At the ωB97X-D3(BJ) level, the transition state for the gas-phase protolysis reaction WH(CH3)5 + H2 → WH2(CH3)4 + CH4 (reaction path with spin multiplicity 1) shows a W-C distance (breaking bond) of 2.34 Å, a W-C Mayer bond order (breaking bond) of 0.75, a H-H distance (breaking bond) of 0.93 Å, a H-H Mayer bond order (breaking bond) of 0.43, a W-H distance (forming bond) of 1.83 Å and a W-H Mayer bond order (forming bond) of 0.49.